DFT results

| Crystal | Symmetry | System | Theory | Computed minimum direct band gap [eV] |
|---|---|---|---|---|
| orthorhombic Sc6InN7 | Immm | at 12 GPa | DFT-PBE | 0.405 |
| GeHf2N4 | P21/m | - | AM05 | 1.546 |